Calculated properties

At the r2SCAN level, Nb6PdPt in Pm-3 shows a volume of 17.3 Å³ per atom.
At the BEEF-vdW level, tetragonal InTe in I4/mcm (+2.4% uniaxial strain along [001]) shows a median energy of the optical transitions of 2.752 eV, an energy relative to the unstrained cell of 2.602 meV/atom and a uniaxial stress, positive in tension of 0.991 GPa.